Simulation summary

Formula & Space group & Theory & Result \\
\hline
trigonal As$_{2}$CaO$_{6}$ & P$\bar{3}$1m & DFT-HSE06 & calculated least direct gap 6.09 eV \\
monoclinic Al$_{2}$GaP$_{3}$ & Cc & DFT-HSE06 & calculated least direct gap 2.63 eV; density 2.93 g/cm³; energy above competing phases 3 meV/atom \\
hexagonal Li$_{8}$O$_{6}$Ti & P6$_{3}$cm & DFT-HSE06 & calculated least direct gap 6.01 eV \\
orthorhombic Cu$_{2}$Rb$_{2}$SnTe$_{4}$ & Fmm2 & DFT-HSE06 & calculated least direct gap 0.99 eV \\